Computed values

Formula & Symmetry & Case & Method & Remark & Orbital MR (B ⊥ I, Bλ = 100 T nm, three-axis average) [%] & Orbital MR (B ⊥ I, Bλ = 1000 T nm, three-axis average) [%] & Longitudinal orbital magnetoresistance Δρ/ρ at Bℓ = 100 T nm, averaged over three axes [%] & Longitudinal orbital magnetoresistance Δρ/ρ at Bℓ = 1000 T nm, averaged over three axes [%] \\
\hline
BaGa$_{4}$ & I4/mmm & r2SCAN structure & r2SCAN + SOC + Boltzmann transport with a constant mean free path & not checked against measurements & 4.6 & 73 & 2.7 & 30 \\
BaSn & Cmcm & r2SCAN structure, axes c < a < b & r2SCAN + Boltzmann transport with a constant mean free path & not checked against measurements & 1.9 & 100 & 0.24 & 5.0 \\
nickeline (NiAs) & - & r2SCAN structure & HSE06 + Boltzmann transport with a constant mean free path & not checked against measurements; the lattice has imaginary phonons at 295 K in one or more functionals & 0.74 & 24 & 0.43 & 9.2 \\
Cu$_{3}$Al & Pmmn & r2SCAN structure, axes a < c < b & PBEsol + Boltzmann transport with a constant mean free path & not checked against measurements & 1.9 & 38 & 0.86 & 16 \\
PtTl$_{2}$ & I4/mcm & r2SCAN structure & HSE06 + Boltzmann transport with a constant mean free path & not checked against measurements & 3.0 & 74 & 1.7 & 24 \\
monoclinic B2 Ni3 Zn1 & #12 & structure optimized with r2SCAN, axes chosen so that a > c > b & PBEsol + Boltzmann transport with a constant mean free path & not checked against measurements & 1.3 & 38 & 0.72 & 19 \\
LaRu2Ge2 & I4/mmm & r2SCAN structure & r2SCAN + Boltzmann transport with a constant mean free path & not checked against measurements & 0.52 & 19 & 0.15 & 2.9 \\
Lu$_{5}$Ge$_{3}$C & P6$_{3}$/mcm & r2SCAN structure & PBEsol + Boltzmann transport with a constant mean free path & not checked against measurements & 2.6 & 48 & 1.2 & 18 \\
Lu$_{3}$Ni$_{6}$Si$_{2}$ & Im$\bar{3}$m & r2SCAN structure & HSE06 + Boltzmann transport with a constant mean free path & not checked against measurements & 9.5 & 210 & 1.8 & 14 \\
Nb3AsTe3 & P63/m & r2SCAN structure & PBEsol + Boltzmann transport with a constant mean free path & not checked against measurements & 3.7 & 97 & 1.7 & 34 \\
Li$_{2}$PdIn & F$\bar{4}$3m & r2SCAN structure & PBEsol + Boltzmann transport with a constant mean free path & not checked against measurements & 0.41 & 18 & 0.17 & 6.2 \\
Heusler LiIrGa$_{2}$ & - & r2SCAN structure & r2SCAN + Boltzmann transport with a constant mean free path & not checked against measurements & 0.38 & 15 & 0.29 & 11 \\
LiRh2Ge & Fm-3m & r2SCAN structure & LAK + Boltzmann transport with a constant mean free path & not checked against measurements & 0.29 & 14 & 0.082 & 2.3 \\
La$_{3}$Pd$_{4}$ & R$\bar{3}$ & r2SCAN structure & LAK + Boltzmann transport with a constant mean free path & not checked against measurements & 3.7 & 94 & 2.0 & 39 \\
AlB2-type HfB$_{2}$ & - & r2SCAN structure & r2SCAN + SOC + Boltzmann transport with a constant mean free path & not checked against measurements & 1.6 & 74 & 1.3 & 41 \\
LaIr3B2 & P6/mmm & r2SCAN structure & PBEsol + Boltzmann transport with a constant mean free path & not checked against measurements & 1.4 & 52 & 0.49 & 9.2 \\